Compound & Space group & System & Functional & Remark & Result \\
\hline
monoclinic HfO2 & P21/c & Sn on Hf's site next to interstitial H, net spin 0 μB at charge -1 and 1 μB at charge -2, in a metastable form at charge -1 & HISS & one charge is never the lowest (negative U); the pair isn't bound at some charges; from an extrapolated curve; such values missed their lab check & energy released on relaxing charge state -2 from the equilibrium geometry of charge state -1 to its own 1.33 eV; electron–phonon coupling strength (Huang–Rhys factor) in charge state -2, from the geometry of charge state -1 34 \\
4H-silicon carbide & - & titanium–hydrogen defect pair (Ti(Si)–H(i)), k-type Si site, M = 1 μB (q = 0), M = 0 μB (q = -1), metastable structure at q = 0 & DFT (r2SCAN) & one charge is never the lowest (negative U); such values missed their lab check & energy released on relaxing charge state 0 from the equilibrium geometry of charge state -1 to its own 0.29 eV; electron–phonon coupling strength (Huang–Rhys factor) in charge state 0, from the geometry of charge state -1 5.2; effective phonon energy ħΩ in charge state 0, along the 0/-1 configuration coordinate 45 meV; energy released on relaxing charge state -1 from the equilibrium geometry of charge state 0 to its own 0.39 eV; electron–phonon coupling strength (Huang–Rhys factor) in charge state -1, from the geometry of charge state 0 6.4; effective phonon energy ħΩ in charge state -1, along the 0/-1 configuration coordinate 53 meV \\